Relaxed structures from a DFT study of Zn on Ga's site at the Ga core of the 90° Shockley partial in GaSb (F-43m)

They can include metastable forms and reference structures, such as a clean host or a free molecule. Learned potentials proposed many of the starting structures, and made any amorphous part.

The defect in the dipole's cell (Ga287Sb288Zn, charge +1), relaxed in r2SCAN:
576
Lattice="21.2393 -21.3152 0.0118 23.7565 21.3152 -0.032 0 0 17.3492" pbc="T T T"
Sb 22.124 -18.208 0.02
Ga 24.598 -17.307 0.022
Sb 24.487 -14.651 0.012
Sb 16.973 -14.641 0.013
Ga 19.483 -13.753 0.016
Ga 26.95 -13.713 0.006
Sb 11.881 -11.102 0.023
Sb 19.444 -11.092 0.008
Sb 26.918 -11.073 -0.001
Ga 21.952 -10.208 0.005
Sb 21.984 -7.548 0.001
Ga 24.491 -6.655 -0.003
Ga 31.918 -6.696 0.012
Ga 9.322 -6.617 0.02
Sb 24.61 -3.994 -0.006
Sb 31.967 -4.046 0.011
Sb 9.248 -3.944 0.026
Ga 4.158 -3.104 0.025
Ga 1.243 0.45 0.044
Zn 15.52 0.701 0.031
Sb 8.261 3.115 -0.003
Sb 22.843 3.103 -0.013
Sb 38.351 3.061 0.006
Ga 25.37 4.014 -0.01
Ga 40.847 4.015 -0.006
Sb 33.095 6.602 0.023
Sb 18.055 6.68 -0.009
Sb 25.495 6.67 -0.007
Ga 35.626 7.517 -0.004
Ga 20.541 7.561 -0.012
Ga 28.019 7.551 -0.001
Sb 20.571 10.208 -0.005
Sb 28.065 10.215 -0.003
Ga 15.611 11.051 0.02
Ga 23.059 11.107 -0.011
Ga 30.584 11.101 0.013
Sb 23.026 13.763 -0.012
Sb 30.568 13.774 -0.001
Ga 18.058 14.574 -0.018
Ga 25.519 14.655 -0.011
Sb 25.418 17.313 -0.016
Ga 20.407 18.181 -0.016
Sb 3.793 -0.448 0.12
Ga 8.728 0.457 0.118
Ga 33.07 3.909 0.067
Sb 15.586 13.686 0.063
Ga 34.469 -3.26 0.186
Sb 34.989 -0.681 0.694
Ga 12.009 0.73 1.837
Sb 37.627 -0.657 1.919
Sb 13.228 -3.897 2.034
Sb 30.622 -11.081 2.144
Ga 13.168 -6.584 2.108
Ga 15.843 -3.086 2.142
Sb 31.105 -0.496 2.116
Sb 23.724 -0.446 2.137
Ga 26.275 0.463 2.084
Ga 42.519 0.471 2.143
Sb 19.106 3.083 2.14
Sb 26.628 3.108 2.144
Sb 11.793 3.32 2.095
Ga 7.027 4.066 2.14
Ga 9.403 7.611 2.103
Sb 21.657 17.285 2.15
Ga 24.126 18.192 2.149
Sb 18.39 -18.195 2.182
Ga 20.879 -17.295 2.187
Sb 20.752 -14.644 2.18
Sb 28.184 -14.613 2.159
Ga 15.656 -13.801 2.182
Ga 23.243 -13.756 2.177
Sb 15.651 -11.113 2.174
Sb 23.2 -11.101 2.169
Ga 33.125 -10.278 2.155
Ga 10.619 -10.179 2.196
Ga 18.176 -10.216 2.179
Ga 25.688 -10.201 2.17
Sb 33.115 -7.654 2.16
Sb 10.63 -7.482 2.187
Sb 18.214 -7.544 2.18
Sb 25.715 -7.55 2.164
Ga 20.741 -6.662 2.171
Ga 28.207 -6.667 2.157
Sb 5.469 -3.966 2.201
Sb 20.865 -3.999 2.172
Sb 28.303 -4.012 2.156
Ga 38.008 -3.271 2.166
Ga 30.798 -3.152 2.183
Ga 23.391 -3.095 2.159
Ga 7.978 -3.019 2.232
Sb 16.244 -0.458 2.196
Ga 18.781 0.425 2.161
Sb 4.598 3.101 2.18
Ga 36.934 3.856 2.168
Ga 21.613 3.99 2.15
Ga 29.201 3.967 2.155
Ga 14.299 4.122 2.151
Sb 21.749 6.648 2.156
Sb 29.29 6.641 2.159
Sb 36.883 6.564 2.158
Sb 14.332 6.743 2.163
Ga 16.835 7.549 2.163
Ga 31.836 7.499 2.205
Ga 24.25 7.558 2.159
Sb 16.848 10.185 2.183
Sb 24.3 10.219 2.161
Sb 31.864 10.193 2.18
Ga 19.326 11.081 2.165
Ga 26.807 11.115 2.162
Sb 19.291 13.729 2.166
Sb 26.792 13.779 2.16
Ga 21.765 14.632 2.158
Ga 29.302 14.682 2.169
Sb 23.783 20.85 2.164
Ga 35.591 -6.812 2.273
Ga 5.115 0.463 2.263
Sb 34.286 3.01 2.29
Sb 35.564 -4.183 2.374
Sb 7.728 -0.348 2.433
Ga 33.55 0.445 2.608
Sb 12.649 -0.451 4.105
Sb 41.234 -0.466 4.248
Ga 29.871 0.45 4.234
Ga 38.658 0.45 4.202
Sb 16.97 -14.656 4.345
Sb 24.479 -14.656 4.347
Ga 19.482 -13.767 4.345
Ga 26.953 -13.761 4.344
Sb 19.448 -11.107 4.34
Sb 26.904 -11.117 4.335
Ga 14.393 -10.175 4.335
Ga 21.955 -10.219 4.338
Ga 29.383 -10.242 4.32
Sb 21.99 -7.56 4.331
Sb 29.38 -7.612 4.325
Sb 14.413 -7.482 4.313
Ga 31.881 -6.844 4.329
Ga 24.491 -6.658 4.329
Ga 16.959 -6.627 4.348
Sb 31.884 -4.229 4.326
Sb 24.609 -4.002 4.321
Ga 12.034 -3.07 4.255
Ga 19.616 -3.09 4.332
Ga 27.112 -3.104 4.319
Sb 27.382 -0.451 4.291
Ga 1.261 0.457 4.331
Ga 22.505 0.452 4.327
Sb 15.433 3.12 4.301
Sb 22.847 3.101 4.314
Sb 38.32 3.093 4.32
Ga 17.933 3.989 4.317
Ga 25.378 4.005 4.311
Ga 40.843 4.001 4.31
Ga 10.608 4.192 4.325
Sb 18.029 6.641 4.333
Sb 25.505 6.668 4.32
Sb 10.633 6.8 4.279
Ga 20.521 7.533 4.324
Ga 35.627 7.499 4.337
Ga 13.124 7.612 4.334
Ga 28.03 7.557 4.322
Sb 13.119 10.233 4.335
Sb 20.559 10.184 4.327
Sb 28.082 10.23 4.326
Ga 23.045 11.093 4.329
Ga 30.605 11.132 4.338
Sb 23.014 13.748 4.327
Sb 30.613 13.82 4.333
Ga 18.057 14.597 4.344
Ga 25.505 14.641 4.325
Sb 25.393 17.297 4.32
Ga 20.415 18.198 4.314
Sb 22.13 -18.207 4.354
Ga 24.602 -17.304 4.36
Sb 11.88 -11.117 4.358
Ga 9.379 -6.529 4.367
Sb 39.222 -4.072 4.36
Sb 17.047 -3.956 4.354
Sb 9.383 -3.819 4.376
Ga 4.122 -3.117 4.356
Sb 3.776 -0.456 4.359
Sb 19.942 -0.44 4.37
Ga 15.155 0.471 4.384
Sb 30.43 3.064 4.351
Sb 8.179 3.237 4.356
Sb 33.088 6.589 4.406
Ga 15.621 11.036 4.361
Sb 15.606 13.662 4.403
Ga 34.294 -3.287 4.539
Ga 33.053 3.894 4.465
Ga 8.789 0.678 4.737
Sb 33.805 -0.694 5.063
Ga 11.029 0.676 5.828
Sb 31.153 -0.666 6.253
Sb 37.672 -0.505 6.435
Ga 42.5 0.454 6.422
Sb 11.81 3.166 6.407
Sb 18.361 -18.209 6.516
Ga 20.858 -17.313 6.52
Sb 20.74 -14.658 6.518
Sb 28.177 -14.605 6.532
Ga 15.705 -13.752 6.514
Ga 23.233 -13.77 6.518
Sb 15.676 -11.082 6.499
Sb 23.19 -11.115 6.51
Sb 30.622 -11.076 6.495
Ga 10.62 -10.182 6.527
Ga 18.198 -10.208 6.507
Ga 25.677 -10.219 6.502
Ga 33.115 -10.244 6.518
Sb 25.698 -7.57 6.499
Sb 33.11 -7.619 6.526
Sb 10.631 -7.487 6.531
Sb 18.234 -7.547 6.496
Ga 20.755 -6.662 6.496
Ga 28.189 -6.703 6.495
Ga 13.167 -6.579 6.505
Sb 28.254 -4.062 6.494
Sb 5.424 -4.01 6.518
Sb 20.878 -4.003 6.484
Sb 13.215 -3.887 6.506
Ga 30.744 -3.267 6.473
Ga 37.967 -3.169 6.508
Ga 7.913 -3.055 6.53
Ga 23.404 -3.099 6.489
Ga 15.809 -3.022 6.541
Sb 23.735 -0.451 6.483
Ga 26.248 0.479 6.475
Sb 4.58 3.113 6.527
Sb 19.119 3.089 6.494
Sb 26.606 3.122 6.49
Ga 14.292 4.033 6.481
Ga 21.631 3.988 6.485
Ga 29.159 4.004 6.488
Ga 37.04 3.984 6.528
Ga 7.017 4.076 6.55
Sb 21.751 6.648 6.493
Sb 14.325 6.674 6.483
Sb 29.274 6.667 6.501
Sb 36.95 6.651 6.504
Ga 16.817 7.531 6.505
Ga 24.255 7.546 6.49
Ga 31.812 7.538 6.54
Ga 9.405 7.611 6.47
Sb 16.843 10.171 6.527
Sb 24.297 10.205 6.495
Sb 31.855 10.218 6.517
Ga 19.327 11.06 6.498
Ga 26.803 11.093 6.495
Sb 19.302 13.705 6.497
Sb 26.773 13.755 6.493
Ga 21.766 14.643 6.494
Ga 29.278 14.646 6.496
Sb 21.661 17.301 6.488
Ga 24.133 18.205 6.489
Sb 23.812 20.867 6.469
Ga 35.598 -6.799 6.577
Sb 35.57 -4.17 6.646
Sb 7.327 -0.438 6.639
Ga 18.673 0.448 6.553
Ga 4.848 0.452 6.578
Sb 34.519 3.06 6.634
Sb 16.064 -0.357 6.714
Ga 35.243 0.489 6.944
Sb 11.038 -0.423 8.283
Ga 30.137 0.453 8.533
Sb 14.448 -7.528 8.648
Ga 11.707 -3.02 8.571
Sb 20.016 -0.464 8.641
Sb 27.552 -0.453 8.575
Sb 41.398 -0.467 8.633
Ga 38.912 0.434 8.556
Ga 22.528 0.458 8.635
Sb 30.467 3.094 8.629
Ga 10.672 4.106 8.59
Sb 10.64 6.73 8.618
Ga 13.125 7.57 8.649
Sb 22.113 -18.211 8.696
Ga 24.583 -17.307 8.699
Sb 24.481 -14.651 8.69
Sb 16.974 -14.644 8.689
Ga 19.485 -13.761 8.689
Ga 26.944 -13.713 8.687
Sb 11.881 -11.105 8.699
Sb 19.448 -11.101 8.679
Sb 26.915 -11.072 8.677
Ga 14.405 -10.206 8.673
Ga 21.954 -10.211 8.677
Ga 29.401 -10.187 8.66
Sb 21.989 -7.552 8.669
Sb 29.423 -7.547 8.669
Ga 16.986 -6.658 8.665
Ga 24.494 -6.656 8.668
Ga 31.917 -6.693 8.686
Ga 9.3 -6.632 8.699
Sb 39.213 -4.1 8.653
Sb 9.209 -3.966 8.706
Sb 17.109 -3.996 8.653
Sb 24.614 -3.996 8.661
Sb 31.968 -4.044 8.685
Ga 4.146 -3.107 8.702
Ga 19.659 -3.112 8.658
Ga 27.122 -3.093 8.659
Ga 1.23 0.448 8.721
Sb 8.261 3.111 8.676
Sb 22.851 3.105 8.658
Sb 38.351 3.059 8.682
Sb 15.516 3.239 8.67
Ga 33.069 3.908 8.741
Ga 25.375 4.013 8.661
Ga 40.848 4.013 8.669
Ga 17.996 4.059 8.664
Sb 33.094 6.601 8.697
Sb 18.065 6.691 8.672
Sb 25.495 6.668 8.666
Ga 28.018 7.547 8.673
Ga 35.626 7.515 8.671
Ga 20.551 7.567 8.665
Sb 13.123 10.194 8.655
Sb 20.574 10.212 8.671
Sb 28.06 10.209 8.672
Ga 15.61 11.051 8.695
Ga 23.061 11.109 8.664
Ga 30.578 11.091 8.688
Sb 15.586 13.687 8.738
Sb 23.024 13.764 8.663
Sb 30.553 13.761 8.674
Ga 18.058 14.576 8.657
Ga 25.516 14.654 8.664
Sb 25.409 17.311 8.66
Ga 20.41 18.183 8.66
Sb 3.771 -0.452 8.794
Ga 8.57 0.432 8.792
Ga 34.469 -3.258 8.861
Ga 14.934 0.68 8.978
Sb 34.99 -0.68 9.37
Ga 12.663 0.675 10.031
Sb 37.629 -0.657 10.594
Sb 13.235 -3.864 10.687
Ga 26.294 0.464 10.748
Sb 11.879 3.166 10.714
Sb 28.183 -14.619 10.835
Sb 15.652 -11.116 10.849
Sb 23.199 -11.101 10.846
Sb 30.62 -11.082 10.818
Ga 33.12 -10.272 10.827
Ga 18.179 -10.227 10.847
Ga 25.686 -10.198 10.847
Sb 18.222 -7.558 10.841
Sb 33.113 -7.649 10.834
Sb 25.713 -7.547 10.84
Ga 20.746 -6.669 10.839
Ga 28.204 -6.661 10.834
Ga 13.176 -6.556 10.775
Sb 20.876 -4.007 10.835
Sb 28.3 -4.007 10.832
Ga 38.008 -3.271 10.841
Ga 15.866 -3.052 10.798
Ga 23.401 -3.096 10.827
Sb 31.099 -0.494 10.79
Sb 16.428 -0.436 10.838
Sb 23.753 -0.448 10.79
Ga 18.919 0.447 10.84
Ga 42.524 0.47 10.825
Sb 19.151 3.103 10.832
Sb 26.632 3.111 10.818
Ga 36.933 3.855 10.843
Ga 21.647 4.003 10.832
Ga 29.203 3.97 10.829
Ga 7.018 4.057 10.806
Ga 14.288 4.16 10.802
Sb 29.292 6.643 10.833
Sb 36.883 6.563 10.833
Sb 21.762 6.658 10.834
Sb 14.353 6.768 10.836
Ga 9.402 7.61 10.773
Ga 16.849 7.568 10.842
Ga 24.26 7.564 10.835
Sb 24.303 10.222 10.836
Ga 19.333 11.091 10.84
Ga 26.808 11.115 10.838
Sb 19.294 13.736 10.841
Sb 26.788 13.777 10.837
Ga 21.768 14.637 10.835
Ga 29.296 14.677 10.846
Sb 21.659 17.289 10.827
Ga 24.127 18.194 10.829
Sb 18.388 -18.196 10.86
Ga 20.876 -17.297 10.867
Sb 20.751 -14.645 10.857
Ga 15.656 -13.803 10.858
Ga 23.241 -13.755 10.855
Ga 10.623 -10.17 10.871
Sb 10.638 -7.472 10.858
Ga 35.59 -6.811 10.947
Sb 5.456 -3.973 10.878
Ga 30.796 -3.151 10.857
Ga 7.962 -3.029 10.918
Ga 5.075 0.458 10.949
Sb 4.587 3.099 10.854
Ga 31.838 7.502 10.879
Sb 16.857 10.198 10.858
Sb 31.867 10.197 10.854
Sb 23.791 20.853 10.853
Sb 35.563 -4.182 11.049
Sb 34.284 3.009 10.964
Sb 7.662 -0.368 11.125
Ga 33.546 0.445 11.282
Sb 12.703 -0.377 12.554
Ga 12.086 -2.974 12.909
Sb 41.233 -0.465 12.926
Ga 29.868 0.451 12.912
Ga 38.657 0.45 12.878
Sb 15.447 3.107 12.934
Ga 10.654 4.138 12.892
Sb 10.648 6.761 12.921
Sb 22.13 -18.207 13.034
Ga 24.602 -17.304 13.036
Sb 16.969 -14.655 13.022
Sb 24.479 -14.656 13.024
Ga 19.481 -13.765 13.022
Ga 26.953 -13.762 13.016
Sb 11.882 -11.113 13.031
Sb 19.447 -11.105 13.016
Sb 26.904 -11.117 13.01
Ga 14.393 -10.167 13.007
Ga 21.953 -10.217 13.014
Ga 29.381 -10.239 12.992
Sb 21.989 -7.558 13.007
Sb 29.378 -7.61 13
Sb 14.416 -7.473 12.979
Ga 31.88 -6.844 13.004
Ga 24.489 -6.654 13.005
Ga 16.97 -6.641 13.002
Ga 9.393 -6.507 13.036
Sb 31.881 -4.228 13.001
Sb 39.222 -4.07 13.036
Sb 17.073 -3.978 12.994
Sb 24.608 -3.998 12.998
Sb 9.423 -3.795 13.038
Ga 4.125 -3.117 13.037
Ga 19.641 -3.101 13
Ga 27.111 -3.099 12.997
Sb 20.06 -0.459 13.024
Sb 27.378 -0.446 12.97
Ga 15.199 0.438 12.977
Ga 1.27 0.459 13.027
Ga 22.586 0.454 12.994
Sb 22.865 3.108 12.999
Sb 30.429 3.066 13.028
Sb 38.319 3.093 12.996
Sb 8.202 3.228 13.008
Ga 17.934 3.99 12.996
Ga 25.39 4.011 12.991
Ga 40.842 4.001 12.988
Sb 18.038 6.642 13.006
Sb 25.513 6.674 12.997
Ga 20.526 7.536 13.001
Ga 35.627 7.502 13.012
Ga 13.12 7.625 12.992
Ga 28.037 7.563 12.998
Sb 13.115 10.242 13.006
Sb 20.563 10.187 13.002
Sb 28.088 10.236 13.001
Ga 15.621 11.039 13.034
Ga 23.048 11.095 13.005
Ga 30.611 11.142 13.013
Sb 23.016 13.751 13.004
Sb 30.624 13.831 13.006
Ga 18.057 14.598 13.019
Ga 25.507 14.643 13.003
Sb 25.395 17.299 12.999
Ga 20.415 18.199 12.991
Sb 3.788 -0.456 13.069
Ga 33.052 3.896 13.14
Sb 33.089 6.592 13.081
Sb 15.606 13.664 13.077
Ga 34.291 -3.286 13.214
Ga 8.786 0.663 13.389
Sb 33.8 -0.693 13.739
Ga 11.105 0.741 14.323
Sb 31.148 -0.667 14.931
Sb 11.816 3.205 15.045
Ga 30.742 -3.267 15.15
Sb 37.668 -0.505 15.109
Ga 42.498 0.455 15.101
Ga 14.298 4.054 15.088
Sb 14.326 6.69 15.136
Ga 9.417 7.596 15.109
Sb 18.363 -18.207 15.193
Ga 20.86 -17.31 15.199
Sb 20.739 -14.654 15.196
Sb 28.186 -14.607 15.2
Ga 23.233 -13.767 15.194
Ga 15.703 -13.747 15.189
Sb 15.674 -11.076 15.172
Sb 23.188 -11.112 15.186
Sb 30.627 -11.087 15.158
Ga 10.624 -10.174 15.2
Ga 18.196 -10.202 15.182
Ga 25.676 -10.217 15.176
Ga 33.116 -10.245 15.192
Sb 25.696 -7.568 15.175
Sb 33.109 -7.62 15.201
Sb 10.642 -7.476 15.199
Sb 18.231 -7.54 15.17
Ga 20.754 -6.66 15.174
Ga 28.187 -6.703 15.171
Ga 13.176 -6.557 15.169
Sb 28.251 -4.061 15.172
Sb 5.445 -4.001 15.193
Sb 20.88 -4.003 15.167
Sb 13.237 -3.862 15.16
Ga 37.965 -3.169 15.183
Ga 7.947 -3.062 15.192
Ga 15.853 -3.07 15.182
Ga 23.405 -3.097 15.169
Sb 16.231 -0.44 15.201
Sb 23.744 -0.449 15.182
Ga 18.778 0.427 15.165
Ga 26.253 0.481 15.164
Sb 4.599 3.115 15.197
Sb 19.114 3.084 15.172
Sb 26.61 3.124 15.172
Ga 21.624 3.989 15.165
Ga 29.162 4.007 15.167
Ga 37.039 3.986 15.203
Ga 7.037 4.075 15.199
Sb 21.754 6.649 15.169
Sb 29.277 6.67 15.177
Sb 36.95 6.653 15.178
Ga 16.82 7.538 15.172
Ga 24.258 7.549 15.166
Ga 31.815 7.543 15.216
Sb 16.845 10.176 15.199
Sb 24.301 10.209 15.17
Sb 31.86 10.225 15.191
Ga 19.329 11.062 15.171
Ga 26.808 11.098 15.171
Sb 19.303 13.707 15.171
Sb 26.783 13.761 15.169
Ga 21.767 14.644 15.169
Ga 29.29 14.653 15.17
Sb 21.662 17.301 15.164
Ga 24.134 18.205 15.167
Sb 23.809 20.867 15.152
Ga 35.598 -6.8 15.251
Sb 35.569 -4.17 15.32
Ga 4.91 0.46 15.274
Sb 34.518 3.061 15.309
Sb 7.412 -0.437 15.352
Ga 35.24 0.49 15.618
Sb 11.313 -0.362 16.912
Ga 38.906 0.435 17.228
Ga 30.135 0.453 17.214
Ga 10.648 4.137 17.217
Ga 14.405 -10.2 17.346
Ga 29.407 -10.197 17.327
Sb 29.425 -7.554 17.34
Sb 14.445 -7.521 17.318
Ga 16.985 -6.655 17.345
Sb 39.212 -4.101 17.327
Sb 17.108 -3.993 17.338
Ga 19.658 -3.106 17.339
Ga 27.12 -3.093 17.338
Ga 11.764 -3.01 17.264
Sb 19.991 -0.459 17.339
Sb 27.549 -0.453 17.263
Sb 41.39 -0.469 17.305
Ga 22.509 0.457 17.329
Sb 30.468 3.094 17.306
Sb 15.431 3.249 17.312
Ga 17.934 4.046 17.327
Sb 10.64 6.754 17.282
Ga 13.133 7.567 17.313
Sb 13.126 10.192 17.329
